r²SCAN predicts that a Ga atom (with a share of the trapped electrons; neighbours O at 1.89, 1.92 and 2.09 Å; nearest metal In at 2.66 Å; 2.71 Å from the defect) at interstitial H (charge -1; as a hydroxyl; nearest metals Ga at 2.5 Å, In at 2.7 Å, Ga at 2.7 Å, Ga at 2.9 Å and Ga at 2.9 Å) in amorphous In-Ga mixed oxide with a molar In-to-Ga ratio of 1:5 (remark: a learned potential made the glass; metals trap two of the electrons, and in HSE06 such forms are almost never as stable as charge +1) has a change in atomic-sphere s occupancy Δn_s (same atom, with the defect minus without) of 0.10.
RPBE on r²SCAN geometries predicts that Ca diffusion via vacancies in platinum dialuminide (No. 225) (on the Al sublattice, in a pair with one Al vacancy) (remark: not checked against measurements) has a solute–vacancy binding energy (positive = attractive) of 0.76 eV.
TASK on r²SCAN+rVV10 geometries gives a shorted capacitor of wurtzite Al0.67Sc0.33N (0001) between Pt(111) electrodes (8 cation planes thick, ordered alloy with zigzag chains of the rarer cation, fcc Pt strained to fit the film, abrupt single-domain model, with Ru in place of the metal of the electrode's first plane at its top interface, polarized toward the top interface) (remark: the same calculation in HSE06 missed its lab check) an electron injection barrier at the electrode from which the polarization points away of 2.30 eV, an electron barrier height for polarization directed toward the interface of 2.27 eV, an E_F − E_V at the interface that the polarisation points away from of 1.63 eV and a hole Schottky barrier height with polarization pointing toward the interface of 1.66 eV.
HSE predicts that a substitutional S impurity at the O site next to an O vacancy defect in m-hafnia (charge +1, spin 1/2, on the O site with 3 Hf at a mean 2.08 Å and the O site with 3 Hf at a mean 2.08 Å, about C1 symmetry, nucleus: Hf with 7 O at 2.04 to 2.24 Å, 3.47 Å from the atom with the most spin) (remark: hardly checked against measurements for such a metal; the orbital term is left out, and may be large; the isotropic part lacks core polarization) has a ¹⁷⁷Hf HFC principal value A_ii (lowest in magnitude) of 12.2 MHz, an intermediate-magnitude principal value of the ¹⁷⁷Hf hyperfine tensor of 12.6 MHz and a ¹⁷⁷Hf A-tensor eigenvalue of largest magnitude of 13.7 MHz.
r²SCAN+rVV10 predicts that a C atom (in C5H7O2; bonded to 3 H and C; one of 2 alike) of reacted acetylacetone (enol) (split into C5H7O2 (on La) and H (on O)) on bare hexagonal La2O3(0001) (coverage 0.83 per nm²) (remark: other products may be lower) has an interatomic distance between bonded C and H atoms of 1.09 Å, a bond distance R(C–C) of 1.50 Å and a vertical position with respect to the top non-H surface atom prior to adsorption of 3.0 Å.
HSE06-D3(BJ)//r²SCAN+rVV10 with a ωB97M-V cluster correction gives the reaction GeCl4(g) → GeCl3* + Cl* (dissociative adsorption) at the two atoms of one dimer (bare Ge and bare Ge) on otherwise Cl-covered Ge(001)-2×1 (2.56 nm² cell) (remark: not checked against measurements) a precursor-state adsorption energy before reaction (negative = bound) of -0.79 eV and a reaction energy relative to the separated reactants of -1.93 eV.
HSE predicts that near-interface H interstitial in SiO2/Ge(001) (distance to interface 2 = 1.0 Å, in a-SiO2, CN(O) = 1 at q = +1, CN(Ge) = 1 at q = -1) (remark: one site in one model; its rebonding leaves an atom further out short of a bond; its depth differs with its charge; this method missed its lab check; includes rebonding) has a ΔQ between the relaxed geometries of charge states +1 and -1 of 10.4 amu^½ Å.
r²SCAN+rVV10//rev-vdW-DF2 gives the reaction Cu(acac)2(g) + SiH(CH3)3(g) → Cu(s) + Si(CH3)3(OC(CH3)(CHC(CH3)(O)))(g) + Hacac(g) (Hacac: acetylacetone (enol), acac: acetylacetonate) (remark: this method missed its lab check, putting depositions too far uphill) a ΔE_elec of reaction of -1.35 eV, a Gibbs reaction energy at 200 °C, all gases at 1 bar each of -1.39 eV, a Gibbs reaction energy at 300 °C, all gases at 1 bar each of -1.41 eV and a Gibbs reaction energy at 400 °C, all gases at 1 bar each of -1.43 eV.
harmonic transition-state theory on RPBE//rev-vdW-DF2 gives the H*-assisted removal of one ligand from Pt(acac)2* as Hacac* to leave Pt(acac)* on Pt(111) (Hacac: acetylacetone (enol), acac: acetylacetonate) (remark: the saddle is only one stage's, and another may be higher; DFT didn't follow the whole path) a log10 of the forward reaction rate per site in s⁻¹ at unit coverages and 200 °C of -4.1, a log10 of the forward reaction rate per site in s⁻¹ at unit coverages and 300 °C of -1.2, a log10 of the forward reaction rate per site in s⁻¹ at unit coverages and 400 °C of 0.8 and a log10 of the reverse rate coefficient in s⁻¹ per surface site at 300 °C, for unit coverages of the reacting species of -6.9.
r²SCAN predicts that Si migration by the vacancy mechanism in MoC (P-6m2) (on Mo's site, paired with a vacancy of Mo) (remark: not checked against measurements) has a solute–vacancy binding energy (positive = attractive) of 0.98 eV.
HSE gives a substitutional Si impurity at the Ge site next to a Ge vacancy defect in rutile germania (No. 136) (charge -2, spin 1, about C1 symmetry, nucleus: O with 3 Ge at 1.88 to 1.93 Å, 2.48 Å from the atom with the most spin) a Fermi contact hyperfine coupling a_iso of ¹⁷O of -7.47 MHz, an A_dip(¹⁷O) (A∥ = A_iso + 2A_dip) of -6.27 MHz, an electric quadrupole interaction constant eQV_zz/h of O-17 of 7.16 MHz, a quadrupolar asymmetry parameter η_Q of 0.10, a Voronoi spin population of the atom of 0.066 electrons and an atomic s spin population ρ_s (PAW sphere) of 0.002 electrons.
HSE06//r²SCAN+rVV10 gives the removal of one surface atom as SrF2(g) on tetragonal SrTiO3(001) with TiO2 termination, initially bare, after uptake of 9.9 HF/nm² (in-plane supercell area: 1.21 nm2) (remark: not checked against measurements; a rebuilt layer, which a real surface needn't reach; an upper bound) a lowest removal energy found among the sites, with any ligands supplied by the surface of 4.77 eV.
r²SCAN+rVV10 predicts that the etch step (*O)3SiF + H2O(g) → (*O)2SiF(OH) + *OH (H2O breaking the Si-O back bond; biaxially strained by +4%) on α-cristobalite SiO2(101) with 4.9 single silanols per nm² (1.76 nm² cell) (remark: the reference surface relaxed to a lower form) has a ΔE_ZPE, adsorbed reactant to TS of -0.10 eV, a ΔZPE (separated reactants → TS) of 0.00 eV, a zero-point vibrational energy (ZPVE) correction to the pre-reaction adsorption energy of 0.11 eV and a ΔE_ZPE for forming the product from the separated reactants of 0.08 eV.
r²SCAN on HSE06 geometries predicts that a substitutional Li impurity at the Zn site next to a substitutional W impurity at the In site in IGZO (No. 10) (Ga and Zn ordered in rows, charge 0, spin 1, on the In site with 6 O at a mean 2.19 Å, about C1 symmetry, nucleus: W with 6 O at 1.98 to 2.13 Å, part of the defect and with the most spin) (remark: transition-metal guests' couplings missed their lab check; sensitive to the k-mesh; rough, as it's sensitive to the k-mesh; the orbital term is left out, and may be large; the isotropic part lacks core polarization; in a test radical the isotropic part was over 25% off the all-electron value) has an anisotropic ¹⁸³W hyperfine coupling constant b (A∥ = a + 2b) of 14.1 MHz.
r²SCAN on r²SCAN+rVV10 geometries predicts that the reaction Ti-O + CH3OH → Ti-OCH3 + H-O of one molecule with one Ti-O bond in glassy TiO2 (for one representative 1.96 Å Ti–O bond, attacked Ti coordinated by 6 O, leaving O by 3 Ti, at 99° and 102° to the breaking bond) (remark: barely checked against measurements; a learned potential made the glass; other bonds change too; probably about 0.2 eV too low, to judge by coupled cluster on molecules; the search is unsure in glasses with a metal; the attacked bond doesn't fully break) has a ΔE‡ (relative to the separated gas molecule and glass) of 4.30 eV.
LAK on r²SCAN geometries predicts that an In atom (bonded to 6 O; 2.49 Å from the defect) at interstitial H (charge -1; as a hydroxyl; nearest metals In at 2.5 Å, In at 2.5 Å, Zn at 2.5 Å, In at 2.6 Å and In at 2.7 Å) in amorphous In-Ga-Zn oxide (In:Ga:Zn = 5:1:3) (remark: such values missed their lab check, which had only other elements; a learned potential made the glass; it may ionize in a larger cell; metals trap two of the electrons, and in HSE06 such forms are almost never as stable as charge +1; includes a lasting rearrangement of the glass) has a ¹¹⁵In NMR quadrupolar coupling parameter C_Q of 109 MHz.
a collision-limit estimate on PBE0-D3(BJ) gives the gas-phase reaction Zr(nPr)(OMe)3 → Zr(OMe)3 + nPr (remark: not checked against measurements) a common logarithm of an upper bound on the high-pressure-limit rate constant in s⁻¹ at 400 °C of -0.7.
r²SCAN with HSE06 band edges gives a substitutional Ir impurity at the Ga site in Ga7AlAs8 (No. 216) (chemically ordered alloy, 4a site, 4 As neighbors, mean bond length 2.46 Å, elemental reservoirs) (remark: not checked against measurements) a formation energy with the Fermi level at midgap of 2.44 eV and a favored charge state for the Fermi level at the gap center of 0.00 e.
harmonic transition-state theory on optB88-vdW//rev-vdW-DF2 predicts that the reaction Mo(N(CH3)2)4* → Mo(CH3NCH2)(N(CH3)2)3* + H* on Mo(321) precovered with 3.0 N(CH3)2 per nm² (periodic surface cell of 1.67 square nanometres) (remark: the same calculation in rev-vdW-DF2 missed its lab check on clean surfaces' barriers; may be too fast, as any rise to the separated fragments isn't counted) has a log10 of the forward rate coefficient in s⁻¹ at 200 °C of 8.3, a log10 of the forward rate coefficient in s⁻¹ at 300 °C of 9.0, a log10 of the forward rate coefficient in s⁻¹ at 400 °C of 9.6 and a log₁₀ of the reaction probability per gas-surface collision at 300 °C, without blocking by the layer of 0.0.
harmonic transition-state theory on rev-vdW-DF2 predicts that the reaction Co(CO)2* → Co(CO)* + CO* on Al/Co-terminated CoAl(110) precovered with 6.6 CO per nm² (0.91 nm² cell) (remark: this method missed its lab check on clean surfaces' barriers) has a log10 of the reverse rate coefficient in s⁻¹ per surface site at 300 °C, for unit coverages of the reacting species of 6.4.
TASK predicts that Sn_Ga near the a-HfO2/a-InGa3Zn2O8 interface (distance from interface 1 into the amorphous InGa3Zn2O8: 1.2 Å) (remark: one site in one model; a metastable level in HSE06; the glass itself may hold the carrier; includes a wider rearrangement of the stack; the same calculation in HSE06 missed its lab check) has a (0/-1) charge transition level above the VBM of amorphous InGa3Zn2O8 of 2.16 eV.
HSE predicts that a substitutional In impurity at the Ga site next to a substitutional Mg impurity at the Ga site in gallium nitride (charge 0, spin 1/2, about C1 symmetry, nucleus: N with 2 Ga at 1.89 Å, 1 Mg at 2.03 Å and 1 In at 2.07 Å, 3.24 Å from the atom with the most spin) (remark: may not be the lowest state of this charge; the cell is far too small for this state; sensitive to the k-mesh) has a p-projected spin magnetization within the atom's PAW sphere of 0.030 electrons.
optB86b-vdW on r²SCAN geometries gives Ge diffusion via vacancies in palladium silicide (No. 189) (on the Pd sublattice, in a pair with one Pd vacancy) (remark: not checked against measurements; activation energies built on it missed their lab check) a barrier to migration parallel to the (001) plane of 1.17 eV, an upper bound on the 3D migration barrier of 1.78 eV and a maximum saddle-point energy of the dopant-moving jumps, with the lowest dopant–vacancy pair as zero of 0.98 eV.
HSE06 on r²SCAN geometries gives the recoil ejection of Zn from the surface of fluorinated wurtzite ZnO(0001), with 5.6 bridging F per nm² (kick along the outward normal to the Zn atom, which has 3 Zn-O and 2 Zn-F bonds to the surface and lies 1.10 Å below the highest atom, 1.08 nm² cell at 0 K) (remark: not checked against measurements) a single-point removal energy of neutral Zn with no geometry optimization of 8.63 eV.